DFT results

Crystal	System	Functional	Remark	Log10 of the uptake rate on Cu(111) over that on SiO2 (150 °C)	Log10 of the uptake rate on Cu(111) over that on SiO2 (250 °C)
bare copper(111) versus amorphous SiO2, OH coverage 4.1 nm⁻²	initial uptake of Hf(NO3)4 after the inhibitor (dimethylamino)trimethylsilane (100 Pa; a full layer wherever it stays), precursor gas at 10 Pa	transition-state theory on optB88-vdW//r²SCAN+rVV10 (no better than guessing on published processes)	r2SCAN+rVV10 missed its lab check on sticking probabilities; first steps on ideal surfaces, not a film's selectivity; one patch of a glass that a learned potential made; the slab has a lower form; this approach missed its lab check on selectivity; uptake on Cu(111) may be too high; uptake on SiO2 may be too high	19.8	17.2